DFT results

When Y6Se5 in C2/m, #12 (wavelength: 633, thickness: 10) is calculated with PBEsol, for the best-conducting or the mean polarisation, the energy of the lowest plasmon for the best-conducting or the mean polarisation is 15.00 eV.
When PbZn2S3 in Pmn21 is calculated with r²SCAN+rVV10, the formation energy is -0.81 eV per atom.
We ran r2SCAN on K2MgTa2O7 in R-3m and found that its density-of-states mass of the electrons is 0.64 mₑ, its electron mass in the lightest direction is 0.62 mₑ, its electron mass in the heaviest direction is 0.67 mₑ, its electrons' distance to the next band at their edge is 1.47 eV, its density-of-states mass of the holes is 4.79 mₑ and its hole mass in the lightest direction is 2.09 mₑ.
We ran r²SCAN+U on Li2CoGaO4 in P63mc, #186 and found that its net magnetic moment is 0.00 μB per atom.